According to PET-OMAD-S (machine-learned potential), tetragonal N1 Ta2 Ti1 (P4/nmm, no. 129) has a lowest optical phonon at the zone centre (negative if imaginary) of 69.86 cm⁻¹.
According to r2SCAN+D3(BJ), rhombohedral Cl6 In1 K1 Rb2 (R-3, no. 148) (on the lattice of Cs2KInCl6) has a computed smallest direct gap of 4.359 eV.